DFT results

cyclo-CH(CH3)CH2CH2CH2CH2_ads at the Ru(0001) surface
functional: rev-vdW-DF2
change in zero-point vibrational energy (ZPVE) upon adsorption: -0.08 eV
q_ads (Bader): 0.01 e
ΔΦ (after minus before adsorption) at one adsorbate per 1.02 nm²: -0.82 eV
highest-frequency harmonic mode of the adsorbate: 2997 cm⁻¹

MoO2F adsorbed on Mo(111)
functional: rev-vdW-DF2
change in zero-point vibrational energy (ZPVE) upon adsorption: 0.03 eV
q_ads (Bader): -1.90 e
ΔΦ (after minus before adsorption) at one adsorbate per 1.2 nm²: 0.35 eV
highest-frequency harmonic mode of the adsorbate: 549 cm⁻¹

HN(CH3)2 adsorbed on Si-terminated Mo3Si(110)
functional: rev-vdW-DF2
change in zero-point vibrational energy (ZPVE) upon adsorption: 0.08 eV
q_ads (Bader): 0.05 e
ΔΦ (after minus before adsorption) at one adsorbate per 1.35 nm²: -0.68 eV
highest-frequency harmonic mode of the adsorbate: 3328 cm⁻¹

adsorbed Al(CH₃CH(CH₂)CH₃)2[MeC(NMe)2] on the aluminum/nickel-terminated (110) surface of NiAl, Me-amd: N,N'-dimethylacetamidinate
functional: rev-vdW-DF2
change in zero-point vibrational energy (ZPVE) upon adsorption: 0.04 eV
q_ads (Bader): -0.47 e
ΔΦ (after minus before adsorption) at one adsorbate per 1.64 nm²: -0.81 eV
highest-frequency harmonic mode of the adsorbate: 3093 cm⁻¹

AlI on Al/Co-terminated CoAl(110)
functional: rev-vdW-DF2
change in zero-point vibrational energy (ZPVE) upon adsorption: 0.04 eV
q_ads (Bader): 0.71 e
ΔΦ (after minus before adsorption) at one adsorbate per 0.91 nm²: 0.21 eV
highest-frequency harmonic mode of the adsorbate: 444 cm⁻¹

H2 adsorbed on W(110)
functional: rev-vdW-DF2
change in zero-point vibrational energy (ZPVE) upon adsorption: 0.09 eV
q_ads (Bader): -0.16 e
ΔΦ (after minus before adsorption) at one adsorbate per 1.14 nm²: -0.15 eV
highest-frequency harmonic mode of the adsorbate: 2421 cm⁻¹

Al(C2H5)2F adsorbed on Al/Rh-terminated RhAl(110)
functional: rev-vdW-DF2
change in zero-point vibrational energy (ZPVE) upon adsorption: 0.02 eV
q_ads (Bader): 0.08 e
ΔΦ (after minus before adsorption) at one adsorbate per 1.01 nm²: -0.39 eV
highest-frequency harmonic mode of the adsorbate: 2983 cm⁻¹

NiCp(NO) adsorbed on Si-terminated NiSi2(111)
functional: rev-vdW-DF2
change in zero-point vibrational energy (ZPVE) upon adsorption: -0.03 eV
q_ads (Bader): -1.72 e
ΔΦ (after minus before adsorption) at one adsorbate per 1.15 nm²: -0.20 eV
highest-frequency harmonic mode of the adsorbate: 3156 cm⁻¹

C2H2 adsorbed on Si-terminated NbSi2(10-12)
functional: rev-vdW-DF2
change in zero-point vibrational energy (ZPVE) upon adsorption: 0.1 eV
q_ads (Bader): -1.63 e
ΔΦ (after minus before adsorption) at one adsorbate per 1.53 nm²: -0.22 eV
highest-frequency harmonic mode of the adsorbate: 3030 cm⁻¹

AlH3_ads on rhodium (111)
functional: rev-vdW-DF2
change in zero-point vibrational energy (ZPVE) upon adsorption: 0.06 eV
q_ads (Bader): 0.91 e
ΔΦ (after minus before adsorption) at one adsorbate per 1.01 nm²: -0.05 eV
highest-frequency harmonic mode of the adsorbate: 1893 cm⁻¹

[Al(CH3CH(CH2)CH3)2Cl] adsorbed on the IrAl(110) slab with both Al and Ir in its terminating layer
functional: rev-vdW-DF2
remark: an adsorbate has partly split
change in zero-point vibrational energy (ZPVE) upon adsorption: -0.12 eV
q_ads (Bader): 0.10 e
ΔΦ (after minus before adsorption) at one adsorbate per 1.79 nm²: -0.42 eV
highest-frequency harmonic mode of the adsorbate: 3001 cm⁻¹

CH3CN_ads on nickel (111)
functional: rev-vdW-DF2
change in zero-point vibrational energy (ZPVE) upon adsorption: 0.02 eV
q_ads (Bader): -0.68 e
ΔΦ (after minus before adsorption) at one adsorbate per 0.85 nm²: -0.61 eV
highest-frequency harmonic mode of the adsorbate: 3036 cm⁻¹

MoOBr4 adsorbed on Si-terminated tetragonal MoSi2(112)
functional: rev-vdW-DF2
remark: the surface itself rearranges; some starts fell apart, so it may be short-lived
change in zero-point vibrational energy (ZPVE) upon adsorption: 0 eV
q_ads (Bader): -1.97 e
ΔΦ (after minus before adsorption) at one adsorbate per 1.24 nm²: 0.88 eV
highest-frequency harmonic mode of the adsorbate: 625 cm⁻¹

CH3F* on Al-terminated θ-CuAl2(001)
functional: rev-vdW-DF2
change in zero-point vibrational energy (ZPVE) upon adsorption: 0.02 eV
q_ads (Bader): -0.10 e
ΔΦ (after minus before adsorption) at one adsorbate per 1.46 nm²: -0.46 eV
highest-frequency harmonic mode of the adsorbate: 3074 cm⁻¹

H2(ads) on IrSi(011) (b < a < c setting) with outermost Si layer
functional: rev-vdW-DF2
change in zero-point vibrational energy (ZPVE) upon adsorption: 0.04 eV
q_ads (Bader): -0.01 e
ΔΦ (after minus before adsorption) at one adsorbate per 1.57 nm²: -0.01 eV
highest-frequency harmonic mode of the adsorbate: 4260 cm⁻¹

cyclo[CH(SiCl3)CHCHCHCH] adsorbed on Si-terminated C49-TiSi2(021) (axes a < c < b)
functional: rev-vdW-DF2
change in zero-point vibrational energy (ZPVE) upon adsorption: 0.03 eV
q_ads (Bader): -1.10 e
ΔΦ (after minus before adsorption) at one adsorbate per 1.36 nm²: -0.17 eV
highest-frequency harmonic mode of the adsorbate: 3112 cm⁻¹

Al(N(CH3)2)(C2H5)2 adsorbed on Al-terminated Al3Ta(110)
functional: rev-vdW-DF2
remark: some starts fell apart, so it may be short-lived
change in zero-point vibrational energy (ZPVE) upon adsorption: 0.02 eV
q_ads (Bader): -0.83 e
ΔΦ (after minus before adsorption) at one adsorbate per 1.4 nm²: -0.43 eV
highest-frequency harmonic mode of the adsorbate: 3003 cm⁻¹

SiH2F2 adsorbed on Co/Si-terminated CoSi(100)
functional: rev-vdW-DF2
remark: some starts fell apart, so it may be short-lived
change in zero-point vibrational energy (ZPVE) upon adsorption: 0 eV
q_ads (Bader): -0.11 e
ΔΦ (after minus before adsorption) at one adsorbate per 1.17 nm²: 0.63 eV
highest-frequency harmonic mode of the adsorbate: 2068 cm⁻¹

Ni(iPr-dad)2 adsorbed on Ni-terminated δ-Ni2Si(100) (axes b < a < c), iPr-dad: 1,4-diisopropyl-1,4-diazabutadiene
functional: rev-vdW-DF2
change in zero-point vibrational energy (ZPVE) upon adsorption: -0.07 eV
q_ads (Bader): -0.01 e
ΔΦ (after minus before adsorption) at one adsorbate per 1.57 nm²: -1.33 eV
highest-frequency harmonic mode of the adsorbate: 3075 cm⁻¹

CH3CH(CH3)CH(CH3)CH3 adsorbed on Ru/Si-terminated CsCl-type RuSi(110)
functional: rev-vdW-DF2
change in zero-point vibrational energy (ZPVE) upon adsorption: -0.04 eV
q_ads (Bader): 0.00 e
ΔΦ (after minus before adsorption) at one adsorbate per 0.97 nm²: -0.62 eV
highest-frequency harmonic mode of the adsorbate: 3020 cm⁻¹

AlCl2I on Al/Sc-terminated Al3Sc(111)
functional: rev-vdW-DF2
remark: some starts fell apart, so it may be short-lived
change in zero-point vibrational energy (ZPVE) upon adsorption: 0 eV
q_ads (Bader): -0.99 e
ΔΦ (after minus before adsorption) at one adsorbate per 1.16 nm²: 0.54 eV
highest-frequency harmonic mode of the adsorbate: 488 cm⁻¹

POF3 adsorbed on Co(0001)
functional: rev-vdW-DF2
remark: some starts fell apart, so it may be short-lived
change in zero-point vibrational energy (ZPVE) upon adsorption: 0.02 eV
q_ads (Bader): -0.05 e
ΔΦ (after minus before adsorption) at one adsorbate per 0.85 nm²: -0.90 eV
highest-frequency harmonic mode of the adsorbate: 1293 cm⁻¹

BH2N(C(CH3)(NCH(CH3)2))(CH(CH3)2)(ads) on Cu(111)
functional: rev-vdW-DF2
change in zero-point vibrational energy (ZPVE) upon adsorption: -0.01 eV
q_ads (Bader): -0.24 e
ΔΦ (after minus before adsorption) at one adsorbate per 1.41 nm²: -1.22 eV
highest-frequency harmonic mode of the adsorbate: 3100 cm⁻¹

NH3 on the Al-terminated (100) surface of RuAl
functional: rev-vdW-DF2
change in zero-point vibrational energy (ZPVE) upon adsorption: 0.1 eV
q_ads (Bader): -0.08 e
ΔΦ (after minus before adsorption) at one adsorbate per 1.07 nm²: -0.74 eV
highest-frequency harmonic mode of the adsorbate: 3430 cm⁻¹